## double perovskite Sr₂ScSbO₆ (P2₁/c)
HSE06 results
calculated minimum direct energy gap: 5.71 eV

## Mn5Pd10In4Sb (R-3m)
r2SCAN results
net magnetic moment μ: 1.11 μB/atom

## Na6CoF8 (Fm-3m), (100) surface
r2SCAN results
surface formation energy: 0.38 J/m²

## alpha-SrSiO3 (C2/c)
r2SCAN results
ρ_calc: 3.65 g/cm3
E_hull (compound itself excluded from the hull): -57 meV per atom
cohesive energy per atom: 6.27 eV/atom
measured: density 3.65 g/cm³ (monoclinic)

## LiEuAg₂P₂ (P3̄m1)
r2SCAN results
atomic volume: 18.4 Å3/atom

## Sc₅Ni₂Bi (I4/mcm), (001) slab
r2SCAN results
work function Φ: 3.96 eV

## TiTa₂W₂Cu₂ (I4/mmm)
r2SCAN results
E_form: 0.21 eV/atom

## Gd2Os (Fm-3m)
r²SCAN+rVV10 results
maximum on-site magnetic moment: 7.11 μ_B
μ0M: 0.00 T
absolute value of the spin polarization at EF: 0.00 %
min(E_non-FM) − EFM: -5 meV per magnetic atom

## LaAl₁₂ (I4/mmm)
r2SCAN results
atomic volume: 17.7 Å3/atom

## Y₂AsSe (P4/mmm), (001) slab
r2SCAN results
surface formation energy: 0.69 J/m²

## La₂Au₅Ge₃ (Ibam), (120) slab, slab: large
r2SCAN results
E_ads of OH (r2SCAN): -1.04 eV

## Li₂CeCl₆ (P3̄1m)
r²SCAN+rVV10 results
atomic volume: 23.9 Å3/atom

## ordered TiGe₁.₅Si₀.₅ (C222₁), compare: mixture
LDA results
V_LDA: 14.68 Å3/atom
LDA-calculated formation enthalpy ΔHf at 0 K: -0.544 eV/atom

## K2PdO2 (Immm)
r2SCAN results
calculated band gap: 1.80 eV

## Co₂AsTe₂ (P6₃/mmc)
PBEsol results
atomic volume: 18.2 Å3/atom

## beta-tantalum oxynitride (P2₁/c)
r2SCAN results
self-trapped hole (STH) level above Ev: 0.72 eV
energy gain upon hole self-trapping: 0.07 eV